Calculated properties

We ran PBE on orthorhombic La3Mn2As2F7 (space group Imm2, #44) and found that its magnetic moment is 0.00 μB per atom.
We ran r2SCAN on cubic ZrCoNi4 (space group F-43m, #216) and found that its magnetic moment is 0.44 μB per atom.
When Rb2CaOsO6 (space group Fm-3m) is calculated with PBE, the magnetic moment is 0.00 μB per atom.
When orthorhombic LuSbO3 (space group Pnma, #62) is calculated with r2SCAN, the magnetic moment is 0.00 μB per atom.
When trigonal ZrSeS (space group P-3m1, #164) is calculated with r²SCAN+rVV10, the magnetic moment is 0.00 μB per atom.
We ran r2SCAN on monoclinic BiAlO3 (space group Cm, #8) and found that its magnetic moment is 0.00 μB per atom.
When tetragonal Sr3CoO5 (space group I4/mcm, #140) is calculated with r2SCAN, the magnetic moment is 0.00 μB per atom.
We ran r2SCAN on orthorhombic Ba2NiGe3 (space group Fmmm, #69) and found that its magnetic moment is 0.00 μB per atom.
We ran r²SCAN+rVV10 on LiTlPo (space group P63mc) and found that its magnetic moment is 0.00 μB per atom.
When Sr3CaMn2O6(OH)2 (space group P1) is calculated with r²SCAN+rVV10, the magnetic moment is 0.00 μB per atom.
We ran r²SCAN+rVV10 on wurtz-stannite Ag2HgGeS4 and found that its magnetic moment is 0.00 μB per atom.
When monoclinic K7Te8 (space group P2/m, #10) is calculated with r2SCAN, the magnetic moment is 0.00 μB per atom.
When Ti3Co2Si3 (space group Cmcm) is calculated with PBE, the magnetic moment is 0.00 μB per atom.
We ran r2SCAN on HfOs2B2 (space group Fddd) and found that its magnetic moment is 0.00 μB per atom.
When monoclinic KAgO2 (space group C2/m, #12) is calculated with r²SCAN+rVV10, the magnetic moment is 0.00 μB per atom.
We ran r2SCAN on orthorhombic SrPtAl (space group Pnma, #62) and found that its magnetic moment is 0.00 μB per atom.
We ran r2SCAN on monoclinic LiVO2F2 (space group P21/c, #14) and found that its magnetic moment is 0.00 μB per atom.
We ran PBE on orthorhombic NaSrAuGe (space group Ama2, #40) and found that its magnetic moment is 0.00 μB per atom.
When orthorhombic Cs2PtPo2 (space group Immm, #71) is calculated with r²SCAN+rVV10, the magnetic moment is 0.00 μB per atom.
When tetragonal Cu2CrSe4 (space group P-42m, #111) is calculated with r²SCAN+rVV10, the magnetic moment is 0.00 μB per atom.
When triclinic Co3Fe2F15 (space group P-1, #2) is calculated with r²SCAN+U, the magnetic moment is 0.00 μB per atom.
We ran r²SCAN+rVV10 on monoclinic Na2PdBr5 (space group C2/c, #15) and found that its magnetic moment is 0.00 μB per atom.
We ran r2SCAN on orthorhombic Ba2BiF (space group Cmcm, #63) and found that its magnetic moment is 0.00 μB per atom.
We ran r²SCAN+rVV10 on Tl5InTe4 (space group P4/nbm) and found that its magnetic moment is 0.00 μB per atom.